First-principles data

Q: What does LAK on r2SCAN geometries give for an O atom (bonded to 2 In and 1 Zn; to 2 In and 2 Zn without the defect; 3.78 Å from the defect) at an O vacancy holding two H (charge +2; as one H on metal and a hydroxyl; the missing O was bonded to 2 Ga and 1 Zn; nearest metals Ga at 1.8 Å, Zn at 1.9 Å, Ga at 2.4 Å, In at 2.8 Å and Zn at 3.6 Å) in a-InGaZnO$_{4}$ (cooling rate 270 K/ps) (remark: such values missed their lab check; a learned potential made the glass; includes a lasting rearrangement of the glass)?
A: The nuclear quadrupole coupling constant C_Q of ¹⁷O is 4.24 MHz.